First-principles data

Q: What does r2SCAN give for the Σ3 (110) twist grain boundary in diamond-cubic Si (remark: not checked against measurements)?
A: The work of separation of the interface is 2.72 J/m^2.

Task: estimate the transition-state theory on rev-vdW-DF2//r2SCAN+rVV10 result for (cyclopentadienyl)tris(dimethylamido)hafnium adsorbed on a full inhibitor layer of benzaldehyde (bound by benzaldehyde → C7H5O* + ½ H2; 2.5 per nm²), less one molecule per cell, on bare Ru(0001) (1.57 nm² cell, gas at 10 Pa) (remark: not checked against measurements; with estimated vibrations).
Answer: base-10 logarithm of the equilibrium fractional coverage of the intact adsorbate at 250 °C, without reactions -6.7

Task: estimate the PBEsol result for Coᵢ in InGaZnO₄ (P2/m) (cation-ordered cell, lowest-energy image of the migration path) (remark: a rival form or path lies close; the supercell may bias an open shell's anisotropy; not checked against measurements).
Answer: lowest of the three principal elastic dipole components, charge +2, Fermi level pinned to the VBM (positive = lattice dilation) 8.7 eV, elastic dipole tensor, middle principal component, q = +2, EF at VBM, positive if the defect expands the lattice 13.8 eV and elastic dipole tensor, max. principal value (q = +2, EF at VBM, > 0 for expansion) 31.5 eV

Q: What does B2GP-PLYP-D3(BJ)//ωB97X-D3(BJ) give for gaseous ReOCl2 (name: dichlorooxorhenium) (remark: not checked against measurements; a ground state's spin is unsure)?
A: The adiabatic IP is 9.10 eV.

Q: What does binary-encounter-Bethe (BEB) theory on Hartree-Fock orbitals with an ωB97M-V threshold give for gaseous InMe3(py) (name: trimethyl(pyridine)indium) (remark: not checked against measurements)?
A: The Maxwellian electron-impact ionization rate coefficient at Te = 2 eV is 8.7e-16 m³/s, the Maxwellian electron-impact ionization rate coefficient at Te = 3 eV is 6e-15 m³/s, the Maxwellian electron-impact ionization rate coefficient at Te = 5 eV is 3.5e-14 m³/s and the Maxwellian electron-impact ionization rate coefficient at Te = 10 eV is 1.8e-13 m³/s.

Q: What does scalar-relativistic CCSD(T) give for the Ru–Cd pair (neutral atoms, isolated) (lowest state found, referenced to the free atoms) (remark: not checked against measurements)?
A: The V(r = 2.6 Å) is -0.395 eV.

Task: estimate the rev-vdW-DF2 result for an ordered monolayer of the silanetriol C12H28O3Si (O-H* + R-Si(OH)3 → O-Si(OH)2R* + H2O, R = dodecyl) on hydroxylated α-quartz SiO₂(0001) (9.7 geminal silanols/nm²) (1-molecule cell, 4.87 molecules/nm²) (remark: this kind of calculation missed its lab check; such changes were mostly too negative; the silanes aren't cross-linked; includes a rearrangement of the surface).
Answer: surface-dipole contribution to the work function change on coating (vacuum-level step, no band bending) -1.52 eV

Task: estimate the HSE06-D3(BJ)//r2SCAN+rVV10 result for the reaction Sn(CH3)3* + F* + Al(CH3)3(g) → Sn(CH3)4* + AlF(CH3)2(g) at a top Sn atom (originally bonded to 6 F) on SnF4(001) (1.65 nm² cell) (remark: not checked against measurements; a state is an ion pair, not a neutral adsorbed molecule; a state may be metastable).
Answer: energy change on ligand uptake -0.87 eV

Task: estimate the r2SCAN with HSE06 band edges result for C_Ba in rhombohedral BaTiO₃ (remark: a further charge may be stable).
Answer: maximum stable charge state 2 e and lowest stable charge state q 0.00 e

Task: estimate the r2SCAN on r2SCAN+rVV10 geometries result for an N atom (bonded to 2 H and N, and to Al of the surface) of intact adsorbed N2H4 on bare α-Al2O3(0001) (coverage 0.73 per nm²).
Answer: net Bader charge of the nitrogen atom in the ground state -0.98 e, N Bader charge (core-hole state, incl. hole charge) -1.03 e and adsorbate's uptake of Bader electrons in response to core ionisation (overstates the charge transfer) 0.12

Q: What does r2SCAN+rVV10 give for a surface Co atom (bonded to 9 Co, and to B of the adsorbate; 0.1 Å above the adsorbate-free surface's top heavy atom; one of 2 alike) beside reacted B2H6 (split into B2H5 (on Co) and H (on Co)) on clean Co(0001) (surface coverage 1.19 nm⁻²) (remark: other products may be lower)?
A: The d_min(Co–Co) is 2.45 angstrom, the maximum Co–Co bond length is 2.51 angstrom and the distance from surface Co to the bonded B atom of the adsorbate is 2.33 angstrom.

Task: estimate the r2SCAN+rVV10 result for HCl adsorbate on a hydroxylated monoclinic HfO₂(1̄11) surface with terminal and bridging OH coverages of 2.3 and 2.3 per nm², respectively (associative (non-dissociative) adsorption at 0.76 nm⁻²) (remark: at best metastable, as a reacted form is lower in r2SCAN+rVV10).
Answer: net charge of the adsorbed species by Bader partitioning 0.00 e and adsorption-induced vacuum level shift 0.04 eV

Task: estimate the RPBE result for a lone Mo adatom on the Ta-alloyed Cu(111) surface, with Ta in 25% of top-layer sites (remark: not checked against measurements; the adatom is metastable, as it's lower once it enters or rearranges the surface; the adatom is partly embedded, or the surface buckles under it; functionals disagree on its spin; the added element's arrangement is assumed).
Answer: hopping barrier along the easiest diffusion direction 0.357 eV and surface exchange barrier 0.669 eV

Task: estimate the rev-vdW-DF2 result for the elementary step TaNCl₄* → TaCl₄* + N* over the nitrogen-terminated (101̄1) facet of ε-phase TaN (remark: this method missed its lab check; the barrier may be far too high, as the path may not begin at the reactant's lowest pose; only an estimate, as no saddle converged).
Answer: activation energy (Ea) relative to the adsorbed reactant state 0.50 eV

Task: estimate the transition-state theory on PBE0-D3(BJ) result for the gas-phase reaction Nb(OtBu)5 + H2O → Nb(OH)(OtBu)4 + tBuOH (remark: not checked against measurements; the saddle lies below the separated products; the reactants first form a complex; the barrier from the reactants' complex may be much higher).
Answer: log10 of the reaction frequency per molecule (s⁻¹) in 100 Pa of co-reactant at 200 °C 3.1, log10 of the reaction frequency per molecule (s⁻¹) in 100 Pa of co-reactant at 300 °C 2.8 and log10 of the reaction frequency per molecule (s⁻¹) in 100 Pa of co-reactant at 400 °C 2.7

Task: estimate the rev-vdW-DF2 result for B2H6 adsorbed on Ir(111), with a quarter layer of O in fcc hollows (2×2) (coverage 0.98 per nm², intact) (remark: at best metastable, as a reacted form is lower in r2SCAN+rVV10).
Answer: shortest bond length between an H atom of the adsorbate and an Ir atom of the surface 1.64 angstrom